Simulation summary

compound	symmetry	system	functional	remark	cut-off frequency below which phonon modes account for 50% of the lattice heat conduction [THz]	Λph at 50% cumulative κph [nm]
zinc blende GaAs	F-43m, #216	Cl at an interstitial site (Cl_i), defects of charge +1 at 1×10²⁰ cm⁻³, 300 K, single-mode relaxation time approximation, no scattering by free electrons or holes	PBEsol (partly with r²SCAN force constants) + T-matrix and Boltzmann transport	the same calculation in r2SCAN missed its lab check on dopants that give free carriers; the defect's scattering is probably a little low; from a small supercell, whose images affect the defect strongly; rough, as an atom is too loosely held to be harmonic	1.4	100
zinc blende GaSb	F-43m, #216	S incorporated on the Sb sublattice (S_Sb), defects of charge +1 at 1×10²⁰ cm⁻³, 300 K, single-mode relaxation time approximation, no scattering by free electrons or holes	r²SCAN + T-matrix and Boltzmann transport	this method missed its lab check on dopants that give free carriers; the defect's scattering is probably a little low	1.1	560
bixbyite In2O3	Ia-3	Au on In's site, S6-symmetric In site, neutral, 1e20 defects/cm³, 300 K, relaxation-time approximation	HSE06 (partly with r²SCAN force constants) + T-matrix and Boltzmann transport	the same calculation in r2SCAN missed its lab check	1.4	110
α-Al2O3	-	vanadium incorporated on the Al sublattice, neutral defect with 2 unpaired electrons, concentration 1 × 10²⁰ cm⁻³, T = 300 K, RTA	HSE06 (partly with r²SCAN force constants) + T-matrix and Boltzmann transport	the same calculation in r2SCAN missed its lab check; leaves out scattering by the defect's spin or reorientation	4.6	53
tetragonal GeO2	-	C incorporated on the O sublattice (C_O), q = -1, 1 unpaired spin, defect density 1e20 cm⁻³, RTA at 300 K without phonon-carrier scattering	r²SCAN + T-matrix and Boltzmann transport	this method missed its lab check on dopants that give free carriers; the defect's scattering is probably a little low; leaves out scattering by the defect's spin or reorientation	3.9	75
zinc blende AlSb	-	O incorporated on the Sb sublattice (O_Sb), q = +1, O relaxed off-site, no electron–phonon scattering, defect density 1e20 cm⁻³, T = 300 K, relaxation time approximation	PBEsol (partly with r²SCAN force constants) + T-matrix and Boltzmann transport	the same calculation in r2SCAN missed its lab check on dopants that give free carriers; the defect's scattering is probably a little low	0.73	450
cassiterite (SnO2)	-	Se incorporated on the O sublattice (Se_O), 1 x 10^20 uncharged defects per cm³ at 300 K, selenium relaxed away from the ideal site, within the RTA	PBEsol (partly with r²SCAN force constants) + T-matrix and Boltzmann transport	the same calculation in r2SCAN missed its lab check	2.5	50
zinc-blende InP	F-43m	As on In's site, charge +1, 1 unpaired electron, no free-carrier scattering, 1e20 defects/cm³, 300 K, relaxation-time approximation	PBEsol (partly with r²SCAN force constants) + T-matrix and Boltzmann transport	the same calculation in r2SCAN missed its lab check on dopants that give free carriers; the defect's scattering is probably a little low; leaves out scattering by the defect's spin or reorientation; from a small supercell, whose images affect the defect strongly	0.99	300